Simulation summary

DFT-r2SCAN run on ZrSnHf2Si2O12 [C2] (remark: doubtful: it includes the strain energy of another functional's geometry) finished: formation energy per atom = -3.00 eV/atom
PBE+D3(BJ) run on Cu2ClI [Pmc21], (010) surface, 7.0 Å film finished: electron affinity = 2.72 eV
PET-MAD-S 1.6 (machine-learned potential) run on cubic PbAuY(110) [F-43m], 4.8 Å film finished: surface energy = 1.05 J/m2
PET-OMat-S (machine-learned potential) run on monoclinic ZrHf2CN2 [Pm] finished: atomic volume = 12.1 Å^3/atom
DFT-PBE run on TiVO4 [P-421m], (100) surface, 4.6 Å film finished: magnetization M = 0.17 μ_B/atom
DFT-PBEsol run on rhombohedral ZnSiAsBi [R3m], sulfur substituting for arsenic, 1 in 7 finished: substitution energy = -0.37 eV
DFT-PBEsol run on half-Heusler HfPtGe [F-43m], (110) surface, 6.5 Å film finished: mean NN distance = 2.581 Å, slab thickness between the outermost nuclei = 4.442 Å, minimum interatomic distance = 2.528 Å
r²SCAN+rVV10 run on cubic diruthenium phosphide(111) [Fm-3m], 12.7 Å film finished: N(E) within ~0.2 eV of E_F = 1.221 states/eV per atom